DFT-r2SCAN run on TaFe in Pm-3m finished: reflectance (450 nm) = 53 %, reflectance (550 nm) = 52 %, reflectance (633 nm) = 54 %, reflectance (650 nm) = 53 %
DFT-r2SCAN run on Ni3Ir in Pm-3m, cubic finished: reflectance (450 nm) = 71 %, reflectance (550 nm) = 68 %, reflectance (633 nm) = 70 %, reflectance (650 nm) = 70 %
DFT-r2SCAN run on Ca6Cu2Al in Immm finished: reflectance (450 nm) = 55 %, reflectance (550 nm) = 64 %, reflectance (633 nm) = 65 %, reflectance (650 nm) = 65 %
DFT-r2SCAN run on Hf4Ir7Si6 in Im-3m, cubic finished: reflectance (450 nm) = 50 %, reflectance (550 nm) = 49 %, reflectance (633 nm) = 46 %, reflectance (650 nm) = 46 %
DFT-r2SCAN run on SrMgAl2 in Cmcm, orthorhombic finished: reflectance (450 nm) = 63 %, reflectance (550 nm) = 59 %, reflectance (633 nm) = 61 %, reflectance (650 nm) = 62 %
DFT-r2SCAN run on MgAg6In in Amm2, orthorhombic finished: reflectance (450 nm) = 77 %, reflectance (550 nm) = 79 %, reflectance (633 nm) = 86 %, reflectance (650 nm) = 87 %
r²SCAN+rVV10 run on Ba5PbI4 in I4/m, tetragonal finished: reflectance (450 nm) = 20 %, reflectance (550 nm) = 22 %, reflectance (633 nm) = 27 %, reflectance (650 nm) = 28 %
DFT-r2SCAN run on Ti2Pd8Sb in C2/m, monoclinic finished: reflectance (450 nm) = 57 %, reflectance (550 nm) = 57 %, reflectance (633 nm) = 56 %, reflectance (650 nm) = 56 %
r²SCAN+rVV10 run on Au3In2Bi2 in C2/m, monoclinic finished: reflectance (450 nm) = 69 %, reflectance (550 nm) = 73 %, reflectance (633 nm) = 75 %, reflectance (650 nm) = 75 %
DFT-r2SCAN run on ScZrRu in C2/m, monoclinic finished: reflectance (450 nm) = 54 %, reflectance (550 nm) = 52 %, reflectance (633 nm) = 54 %, reflectance (650 nm) = 54 %
DFT-r2SCAN run on SrPtCuSb2 in P4/nmm, tetragonal finished: reflectance (450 nm) = 41 %, reflectance (550 nm) = 31 %, reflectance (633 nm) = 37 %, reflectance (650 nm) = 40 %
DFT-r2SCAN run on Zr4RhZn in I422, tetragonal finished: reflectance (450 nm) = 54 %, reflectance (550 nm) = 57 %, reflectance (633 nm) = 60 %, reflectance (650 nm) = 62 %
DFT-r2SCAN run on LaYNi2B2N2 in P4mm, tetragonal finished: reflectance (450 nm) = 32 %, reflectance (550 nm) = 35 %, reflectance (633 nm) = 34 %, reflectance (650 nm) = 33 %
DFT-r2SCAN run on Zr2CuGa3 in Fmmm, orthorhombic finished: reflectance (450 nm) = 44 %, reflectance (550 nm) = 48 %, reflectance (633 nm) = 50 %, reflectance (650 nm) = 50 %
DFT-r2SCAN run on Pd8SiTe2 in C2/m, monoclinic finished: reflectance (450 nm) = 46 %, reflectance (550 nm) = 53 %, reflectance (633 nm) = 56 %, reflectance (650 nm) = 57 %
DFT-r2SCAN run on CuZn7 in P-6m2, hexagonal finished: reflectance (450 nm) = 78 %, reflectance (550 nm) = 72 %, reflectance (633 nm) = 69 %, reflectance (650 nm) = 68 %